First-principles data

| compound | symmetry | system | theory | remark | ¹³⁹La isotropic hyperfine coupling constant [MHz] | axial component T of the ¹³⁹La A-tensor (A∥ = a_iso + 2T) [MHz] |
|---|---|---|---|---|---|---|
| hexagonal La2O3 | P-3m1 | interstitial O next to interstitial O, charge -1, spin 1/2, about C1 symmetry, nucleus: La with 7 O at 2.32 to 2.78 Å, 4.81 Å from the atom with the most spin | DD-PBE0 on HSE06 geometries | this charge is never the stable one; the isotropic part lacks core polarization | 44.9 | 7.55 |